Computed values

[r2SCAN with HSE06 band edges] Sr6CaZr(BO3)6 in R-3, Al on Zr's site (remark: further charges may be stable): (0/-1) CTL above the VBM = 1.54 eV, (0/-1) CTL below the CBM = 4.54 eV